DFT results

DFT-PBEsol gives a neutral In vacancy in φ-AgIn2 in I4/mcm (24-atom cell) a density of states within about 0.4 eV of the Fermi level of 0.420 states/eV per atom.